hydroxylated monoclinic ZrO2(-111) with 4.5 bridging OH/nm², reaction O-H* + O-Hf(C5H5)(NMe2)2* → (O)2Hf(C5H5)(NMe2)* + HNMe2 (later ligand exchange; following O-H* + HfCp(NMe2)3 → O-Hf(C5H5)(NMe2)2* + HNMe2; the grafted Hf is bonded to two O of the surface), 1.33 nm² simulation cell / transition-state theory on RPBE//r2SCAN+rVV10 (remark: r2SCAN+rVV10 missed its lab check on barriers) / log₁₀ of the first-order rate constant for barrier crossing at 100 °C, in s⁻¹: 6.8 / log₁₀ of the first-order rate constant for barrier crossing at 200 °C, in s⁻¹: 8.0 / log₁₀ of the first-order rate constant for barrier crossing at 300 °C, in s⁻¹: 8.7 / log₁₀ of the first-order rate constant for barrier crossing at 400 °C, in s⁻¹: 9.2
alpha-quartz SiO2, C dopant on a Si site, charge +1, spin 1/2, about C1 symmetry, nucleus: Si with 4 O at 1.61 to 1.62 Å, 4.15 Å from the atom with the most spin / DD-PBE0 on HSE06 geometries / net unpaired spin inside the atomic Voronoi polyhedron: 0.000 electrons
decomposition of surface-bound cyclo[C(CH(CH3)2)CH2CH2CH(CH3)CHCH] to adsorbed cyclo[C(CH(CH3)2)CH2CH2C(CH3)CHCH] and adsorbed H over Ru(10-15) / harmonic transition-state theory on optB88-vdW//rev-vdW-DF2 (remark: the same calculation in rev-vdW-DF2 missed its lab check on barriers) / log10 k_fwd (s⁻¹) at 200 °C: 11.1 / log10 k_fwd (s⁻¹) at 300 °C: 11.5 / log10 k_fwd (s⁻¹) at 400 °C: 11.9 / log10 of the reverse rate constant in s⁻¹ at 300 °C, per site at unit coverages: 7.0
I in place of one Cu atom 2.1 Å below the Cu(111) surface / BEEF-vdW on rescaled rev-vdW-DF2 geometries (remark: the same calculation in rev-vdW-DF2 missed its lab check on pure metals; metastable, as a structure with a displaced host atom lies over 1 eV lower) / substitution energy ΔE_sub (I source: HI gas minus 0.5 H2, Cu sink: solid Cu): 2.30 eV / E_segr from a like site at 4.1 Å depth to this site (negative if exothermic): -0.18 eV
reaction 14/3 RhAl(s) + [RhCl(PF3)2]2(g) → 2/3 AlCl3(s) + 4 AlF3(s) + 28/9 Rh2P(s) + 4/9 RhP2(s) / rev-vdW-DF2 (remark: this method missed its lab check, putting depositions too far uphill) / reaction energy (electronic): -19.89 eV / reaction Gibbs energy at 200 °C with all gaseous species at partial pressures of 1 bar: -18.07 eV / reaction Gibbs energy at 300 °C with all gaseous species at partial pressures of 1 bar: -17.69 eV / reaction Gibbs energy at 400 °C with all gaseous species at partial pressures of 1 bar: -17.31 eV
5-atom Ir nanocluster on ML h-BN, unreacted with the surface / r2SCAN+rVV10 (remark: this method missed its lab check; the flat form isn't level) / energy of the heaped or upright form less the flat-lying form: -1.06 eV
gaseous GaH3(PH3), name: trihydrido(phosphine)gallium / PBE0-D3(BJ)//ωB97X-D3(BJ) (remark: not checked against measurements) / vertical IP: 10.02 eV / AIE (cation is a loosely bound fragment complex): 8.08 eV / adiabatic electron affinity (rearranged anion): 0.17 eV / vertical detachment energy of the rearranged anion: 2.36 eV
chromium–silver neutral-atom pair in isolation, lowest-energy spin-unrestricted solution found / scalar-relativistic r2SCAN / ⟨S**2⟩ at r = 1.2 Å: 3.76 / ⟨S**2⟩ at r = 1.3 Å: 8.77 / ⟨S**2⟩ at r = 1.4 Å: 8.77 / ⟨S**2⟩ at r = 1.5 Å: 8.77 / ⟨S**2⟩ at r = 1.6 Å: 8.78 / ⟨S**2⟩ at r = 1.8 Å: 8.80
Nb(110) with 0.8 Br per nm² on its terrace, etch step *NbBr3 + *Br → NbBr4(g) (the Nb is an adatom, and takes Br from the terrace), 1.23 nm² cell / RPBE//r2SCAN+rVV10 (remark: not checked against measurements; the saddle may be that of another motion) / E_act: 0.48 eV / activation energy of the reverse reaction, measured from the adsorbed products: 0.19 eV
reaction SiOF(OH)⁺(g) → SiOF(g) + OH⁺(g) / ωB97M-V//ωB97X-D3(BJ) (remark: not checked against measurements) / fragmentation energy at 0 K: 7.39 eV
low-density a-InGaZnO4 model with ρ = 5.24 g·cm⁻³, O atom (bonded to 1 In and 2 Ga; 2.88 Å from the defect) at an O vacancy holding one H (charge -1; as H on metal; the missing O was bonded to 2 In and 1 Ga; nearest metals Ga at 1.8 Å, In at 2.2 Å, In at 2.5 Å, Ga at 3.2 Å and In at 3.5 Å) / HSE06 on r2SCAN geometries (remark: such values missed their lab check; a learned potential made the glass; metals trap two of the electrons, and in HSE06 such forms are almost never as stable as charge +1; includes a lasting rearrangement of the glass) / ¹⁷O quadrupolar coupling constant C_Q: 5.34 MHz
rutile cell of 8 TiO2 formula units with substitution of 2 Sc for Ti and 2 Cl for O, lowest arrangement found, stress-free, space group Imma, the ideal rutile cell's axes a ≤ b / DFT (LDA) (remark: not checked against measurements) / a: 4.742 Å / unit-cell dimension b: 4.742 Å / lattice parameter c: 3.058 Å / volume per formula unit: 34.18 Å3 / largest deviation of α, β or γ from 90°: 6.1 deg